formula  space group  theory  calculated band gap [eV]
Ba2TaO3N  Cmcm  r2SCAN  1.39
KAu3S2  P-3m1  HSEsol  2.06